Simulation summary

Compound & Space group & Case & Theory & Remark & Result & measured \\
\hline
Pb$_2$NCl & R-3m, No. 166 & at p = 3 GPa & DFT-PBE & - & atomic volume 22.0 Å3/atom & - \\
Zn$_4$Mg$_3$S$_3$Se$_4$ & Imm2, No. 44 & -4.5% (001) biaxial strain, out-of-plane dimension fixed & DFT-PBEsol & - & CBM effective mass 0.17 m_0 & - \\
Ge$_2$PBr & - & 2D form, biaxial in-plane strain ε = -1% & PET-OMAD-S (machine-learned potential) & without LO-TO splitting & maximum zone-center phonon frequency (no LO-TO splitting) 370 cm-1 & - \\
In$_2$CS & P3m1, No. 156 & - & DFT-HSE06 & - & calculated smallest direct gap 0.260 eV & - \\
barium disilicide (BaSi$_2$) & R-3m, No. 166 & same cell size and shape as CaSi$_2$ & DFT (LDA) & doubtful: the cells may differ in a second way, such as a distortion that only some of them made, so their differences needn't come from the stated change & average DOS within approximately ±0.2 eV of the Fermi level 0.239 states/eV per atom & - \\
SiC & P3m1 & - & DFT-PBEsol & - & average DOS within approximately ±0.4 eV of the Fermi level 0.086 states/eV per atom & - \\
Fe7PtPd6 & P4/mmm & +1.5% biaxial strain in the (001) plane & DFT-PBE & - & average DOS within approximately ±0.4 eV of the Fermi level 0.760 states/eV per atom; spin polarization near E$_F$ -61.25 %; largest atomic spin magnetic moment 2.988 Bohr magnetons & - \\
fluorite-type tin dioxide & - & - & LAK & - & calculated band gap 0.64 eV & SnO2 (P42/mnm): band gap = 3.5 eV (approximate) \\